Simulation summary

tetragonal calcium nickel arsenide CaNiAs (I41md), (112) face / RPBE / energy of hydrogen adsorption with the revised Perdew–Burke–Ernzerhof (RPBE) functional -0.48 eV
HfPdAu (P4/nmm), (110) surface / RPBE / energy of hydrogen adsorption with the revised Perdew–Burke–Ernzerhof (RPBE) functional -0.32 eV / RPBE-calculated adsorption energy E_ads for CO -0.91 eV / RPBE adsorption energy of H relative to that of CO 0.60 eV
cubic magnesium nickel germanide MgNi2Ge (Fm-3m), (110) face, slab: large / RPBE / energy of hydrogen adsorption with the revised Perdew–Burke–Ernzerhof (RPBE) functional -0.56 eV / energy of nitrogen adsorption with the revised Perdew–Burke–Ernzerhof (RPBE) functional 0.12 eV / DFT-RPBE ΔΔE_ads(H − N) -0.68 eV
ScHf7N10 (Pm), (010) surface, slab: large / RPBE / energy of hydrogen adsorption with the revised Perdew–Burke–Ernzerhof (RPBE) functional -0.21 eV
monoclinic V-Ni-Cu-Zn compound V4Ni12Cu3Zn (P21/m), (001) face / RPBE / energy of hydrogen adsorption with the revised Perdew–Burke–Ernzerhof (RPBE) functional -0.18 eV / energy of sulfur adsorption with the revised Perdew–Burke–Ernzerhof (RPBE) functional -0.95 eV / DFT-RPBE ΔΔE_ads(H − S) 0.77 eV
cubic magnesium nickel telluride MgNiTe (F-43m), (110) face / RPBE / energy of hydrogen adsorption with the revised Perdew–Burke–Ernzerhof (RPBE) functional -0.49 eV
hexagonal SnFe3, (10-10) face, slab: large / RPBE / energy of hydrogen adsorption with the revised Perdew–Burke–Ernzerhof (RPBE) functional -0.44 eV / energy of chlorine adsorption with the revised Perdew–Burke–Ernzerhof (RPBE) functional -0.89 eV / DFT-RPBE ΔΔE_ads(H − Cl) 0.46 eV
hexagonal Ba-Cu compound BaCu (P63/mmc), (0001) face / RPBE / energy of hydrogen adsorption with the revised Perdew–Burke–Ernzerhof (RPBE) functional -0.39 eV / RPBE-calculated adsorption energy E_ads for CO -0.50 eV / RPBE adsorption energy of H relative to that of CO 0.11 eV
trigonal zirconium copper arsenide ZrCu2As2 (P-3m1), (01-11) face, slab: large / RPBE / energy of hydrogen adsorption with the revised Perdew–Burke–Ernzerhof (RPBE) functional 0.60 eV / RPBE-calculated adsorption energy E_ads for CO -0.58 eV / RPBE adsorption energy of H relative to that of CO 1.17 eV
tetragonal chromium vanadium oxide CrV2O4 (I41/amd), (110) face, slab: large / RPBE (remark: relaxed again to a c axis 11% longer than its try's) / energy of hydrogen adsorption with the revised Perdew–Burke–Ernzerhof (RPBE) functional 0.10 eV
3R-RhAgO2, (01-12) face / RPBE / energy of hydrogen adsorption with the revised Perdew–Burke–Ernzerhof (RPBE) functional -0.16 eV
tetragonal W-Co-Ga compound W2CoGa (P4/nmm), (001) face, slab: large / RPBE / energy of hydrogen adsorption with the revised Perdew–Burke–Ernzerhof (RPBE) functional -0.21 eV